First-principles data

HSE06 hybrid DFT gives KAgCl3 [C2/m] a theoretical band gap E_g of 0.0 eV.
r2SCAN meta-GGA gives Lu4O5S [P2/m] a theoretical band gap E_g of 2.6 eV.